First-principles data

EAM (force field) gives Fe2PtPd9 (No. 123) an elastic constant C44 of 85.68 GPa, a Poisson's ratio (Hill average) of 0.364, a longitudinal speed of sound in a polycrystal of 4.765 km/s, a transverse speed of sound in a polycrystal of 2.202 km/s and an elastic Debye temperature of 304.8 K.